Calculated properties

| formula | space group | case | theory | remark | substitutional energy [eV] |
|---|---|---|---|---|---|
| Zr₂MoB₆ | P6/mmm | Hf substitutional on Zr, 1 in every 12 substituted | optB88-vdW | doubtful: it includes the strain energy of another functional's geometry | 0.0 |
| Chevrel-type Mo₆CdS₈ | - | O substitutional on S (next to 1 Cd and 3 Mo), 1 in every 16 substituted | r2SCAN | - | -0.9 |
| Sn3PtS3Se5 | P3m1 | Bi substituting for Sn (site 2 of 3), 1 in 9 | r²SCAN+rVV10 | - | 1.1 |
| Ca₂AgIn | Fm3̄m | Au substitutional on Ag, 1 in every 8 substituted | vdW-DF-cx | doubtful: it includes the strain energy of another functional's geometry | -0.8 |
| Ge₂Si₃ | I4₁ | Ga substitutional on Si (next to 1 Ge and 3 Si), 1 in every 24 substituted | PBEsol | doubtful | 0.5 |
| Ca₂Pt₃PdAl₄ | P4̄m2 | Au substitutional on Pt (4-fold site), 1 in every 12 substituted | r²SCAN+SOC | doubtful: it includes the strain energy of another functional's geometry | 1.0 |
| K₂ScRuO₆ | Fm3̄m | Rb substitutional on K, 1 in every 8 substituted | TPSS | doubtful: it includes the strain energy of another functional's geometry | 0.3 |
| TiCoNiCu | F4̄3m | Rh substitutional on Ni, 1 in every 8 substituted | mBEEF | doubtful: it includes the strain energy of another functional's geometry | -0.6 |
| RbMgBi | P4/nmm | Te substitutional on Bi, 1 in every 8 substituted | PET-OMAD-S (machine-learned potential) | - | -1.0 |
| Mg₂SnSiAs₄ | I4̄ | Ga substitutional on Mg (site 2 of 2), 1 in every 10 substituted | LDA | doubtful: it includes the strain energy of another functional's geometry | 1.4 |
| Rb₂CdGe | Cmcm | Bi substitutional on Ge, 1 in every 8 substituted | PBEsol | doubtful | -0.6 |
| FeCoPd₂P₂ | P4̄m2 | Ag substitutional on Pd, 1 in every 8 substituted | r²SCAN-L | doubtful: it includes the strain energy of another functional's geometry | 0.9 |
| Hf₄S₄Se₃Te | P3m1 | As substitutional on S (site 1 of 4), 1 in every 12 substituted | r²SCAN+D3(BJ) | - | 2.7 |
| Cd₃Zn₅S₅Se₃ | Cm | Br substitutional on Se (next to 2 Cd and 2 Zn), 1 in every 6 substituted | LDA | doubtful: it includes the strain energy of another functional's geometry | 0.9 |
| WCl₃Br | C2/m | I substitutional on Br, 1 in every 6 substituted | r²SCAN+D3(BJ) | doubtful: it includes the strain energy of another functional's geometry | 0.5 |
| Sc₄Ir₃ | R3̄m | Ti substitutional on Sc (7-fold site), 1 in every 16 substituted | PBEsol | - | 0.2 |
| Ca₃Mg₇Ag₄ | C2/m | Pb substitutional on Mg (site 4 of 4), 1 in every 21 substituted | r2SCAN | - | -0.4 |
| PbCdI₄ | C2/m | Bi substitutional on Cd, 1 in every 6 substituted | PET-OMat-S+D3(BJ) (machine-learned potential) | - | 0.7 |
| Al4NP3 | R3m | Si substituting for P (site 3 of 3), 1 in 12 | LDA | doubtful: it includes the strain energy of another functional's geometry | 2.5 |
| BaLa₅Sb₆ | C2/m | Zr substitutional on La (site 3 of 3), 1 in every 15 substituted | PBEsol | - | 1.0 |
| thortveitite-type Sc2Ge2O7 | C2/m | Pd substituting for Ge, 1 in 6 | r2SCAN | doubtful: two programs disagree under PBEsol | 6.1 |
| CaAu₆Si₂ | P4/mmm | Pt substitutional on Au (14-fold site), 1 in every 24 substituted | HSE06 | - | -0.4 |
| Mg₃ZnO₄ | Cm | Li substitutional on Mg (site 1 of 3), 1 in every 12 substituted | LDA | doubtful: it includes the strain energy of another functional's geometry | 3.7 |
| CsPdF₆ | R3̄m | Ir substitutional on Pd, 1 in every 8 substituted | MACE-MPA-0 (machine-learned potential) | - | -3.1 |
| Mg6LaCu2 | P4/mmm | Cd substituting for Mg (site 2 of 3), 1 in 24 | BLYP | doubtful: it includes the strain energy of another functional's geometry | -0.4 |
| CaYB₂O₆ | R3̄ | C substitutional on B, 1 in every 8 substituted | LDA | doubtful: it includes the strain energy of another functional's geometry | 0.8 |
| Pt₃Al | P4/mbm | Rh substitutional on Al, 1 in every 8 substituted | OFR2 | doubtful: it includes the strain energy of another functional's geometry | 3.9 |
| Ti₅Ge₂Si | Fmmm | Bi substitutional on Si, 1 in every 4 substituted | LDA | doubtful: it includes the strain energy of another functional's geometry | 1.0 |
| 2H-TaSe2 | P63/mmc | C substituting for Se, 1 in 16 | rVV10 | - | 2.2 |
| MgMoN₂ | P6₃/mmc | Ru substitutional on Mg, 1 in every 8 substituted | r2SCAN | - | 4.9 |
| Bi5SbS4Te5 | P3m1 | N substituting for S (site 1 of 4), 1 in 12 | r²SCAN+D3(BJ) | doubtful | 3.1 |
| SrLaNiO₄ | Cmcm | Zr substitutional on La, 1 in every 4 substituted | r2SCAN | doubtful | -0.8 |